First-principles data

According to r²SCAN, α-AgF$_2$ (Pbca) has a highest lattice vibrational frequency of 507 1/cm, a highest LO phonon frequency at Γ of 507 1/cm, an average phonon frequency of 217 1/cm, a Θ$_D$ from the first moment of the phonon DOS of 416 K, a largest frequency gap in the phonon band structure of 15 1/cm and a vibrational energy at 0 K of 40.4 meV per atom.